Simulation summary

| Formula | Space group | Method | Remark | Energy difference ΔE with respect to the I4/mmm phase [meV/atom] |
|---|---|---|---|---|
| CaNi2Sb2 | C2/m | HSE | doubtful: it includes the strain energy of another functional's geometry | -9.42 |
| La2TbAg | Imm2 | HSE03 | not the ground state; doubtful: it includes the strain energy of another functional's geometry | 65.97 |